MgSc2Rh [P4mm, #99], P = 6 GPa
functional: PBEsol+DMFT
largest persistent d-electron local moment in the paramagnet: 0.045 Bohr magnetons
maximum equal-time d-shell moment: 1.071 Bohr magnetons
m*/m_band: 1.013

L12 TiIr3 [Pm-3m, #221], (111) plane strained biaxially by +2%
functional: PBEsol+DMFT
largest persistent d-electron local moment in the paramagnet: 0.059 Bohr magnetons
maximum equal-time d-shell moment: 1.563 Bohr magnetons
m*/m_band: 1.016